Compound, Space group, System, Theory, Remark, Magnetic moment [Bohr magnetons per atom]
Ba3RhO6, #12, -, PBEsol+SOC, not the ground state, 0.29
NbVF6, #139, "ε_[110] = -0.5%, uniaxial", HSE06, -, 0.00
MnCoZn4, #123, "ε_[100] = -3%, uniaxial", HSE06, -, 0.96
Ba2IrZnO6, Fm-3m, at 6 GPa, PBEsol, not the ground state, 0.26